Calculations on MgZn2O3 [Imm2] (+1% uniaxial strain along [010]) with rigid-ion Morse (force field) yield a volume per atom of 11.8 Å³/atom.

Calculations on Rb2Fe2P2O9 [P-1] with PBE+U yield an E_form of -2.39 eV atom⁻¹.